WSn$_{2}$SiO$_{8}$ (space group R3m), at 0.5 GPa by HSEsol → calculated E$_{g}$ 3.04 eV
Al3B5N8 (space group Pmm2), at 3 GPa by HSE06@PBE → calculated E$_{g}$ 4.90 eV
Co2NiSi6 (space group I4/mmm), +2% uniaxial strain along [100], other dimensions held by LDA → calculated E$_{g}$ 0.00 eV
zinc-blende ZnS (space group F-43m) by HSE06@PBE → calculated E$_{g}$ 3.16 eV; vs experimental value: band gap = 3.67 eV (zinc-blende, 298 K, direct, optical absorption)
Li$_{5}$AsCl$_{2}$ (space group R$\bar{3}$m), at 6 GPa by LDA → calculated E$_{g}$ 0.25 eV
MgGa2O4 (space group I4/mmm) by r2SCAN → calculated E$_{g}$ 0.00 eV
GeSi$_{2}$O$_{6}$ (space group C222), +2.4% biaxial strain in the (100) plane by PBE0@PBE → calculated E$_{g}$ 7.04 eV
GaAl6As5Sb2 (space group R3m) by PBEsol (remark: doubtful: the gap is so narrow that the bands may be crossed or inverted) → calculated E$_{g}$ 0.12 eV